At the r²SCAN+rVV10 level, MnPt2Te6 [C2/m] shows an E_exf of 23.0 meV Å⁻², an E_exfol/atom of 103 meV/atom and an exfoliation energy for a more favorable stacking order of 26.5 meV Å⁻².

According to r²SCAN+rVV10, monoclinic ZrTaSe4 [#10] has an E_exf of 21.9 meV Å⁻², an E_exfol/atom of 83 meV/atom, a Fermi-level DOS of the isolated layer of 0.35 per eV per atom, a work function of the layer of 5.01 eV and a single-layer thickness (outermost atoms, center to center) of 3.24 Å.

At the r²SCAN+rVV10 level, trigonal CuNb2Se4 [#156] shows an E_exf of 25.0 meV Å⁻², an E_exfol/atom of 38 meV/atom, an exfoliation energy for a more favorable stacking order of 26.7 meV Å⁻², a Fermi-level DOS of the isolated layer of 0.42 per eV per atom and an electrostatic potential step across the monolayer of 0.12 eV.

According to r²SCAN+rVV10, monoclinic BSeF [#6] has an E_exf of 13.5 meV Å⁻², an E_exfol/atom of 35 meV/atom, an exfoliation energy for a more favorable stacking order of 16.0 meV Å⁻², an IE (monolayer) of 6.83 eV and an electron affinity (EA) of a single layer of 3.00 eV.

At the r²SCAN+rVV10 level, orthorhombic Au2O(TeO3)2 [#32] shows an E_exf of 41.2 meV Å⁻², an E_exfol/atom of 153 meV/atom, an electrostatic potential step across the monolayer of 2.47 eV and a single-layer thickness (outermost atoms, center to center) of 2.71 Å.

According to r²SCAN+rVV10, monoclinic BiTeSe4 [#10] has an E_exf of 22.2 meV Å⁻², an E_exfol/atom of 100 meV/atom, an exfoliation energy for a more favorable stacking order of 22.9 meV Å⁻², a Fermi-level DOS of the isolated layer of 0.53 per eV per atom and a work function of the layer of 5.86 eV.

According to r²SCAN+rVV10, Ta2CS2 [P-3m1] has an E_exf of 24.9 meV Å⁻², an E_exfol/atom of 46 meV/atom, a Fermi-level DOS of the isolated layer of 0.26 per eV per atom, a work function of the layer of 5.57 eV and a single-layer thickness (outermost atoms, center to center) of 5.58 Å.

At the r²SCAN+rVV10 level, rhombohedral In2SnBr6 [#146] shows an E_exf of 27.3 meV Å⁻², an E_exfol/atom of 146 meV/atom, an exfoliation energy without layer relaxation of 49.8 meV Å⁻² and an electrostatic potential step across the monolayer of 2.01 eV.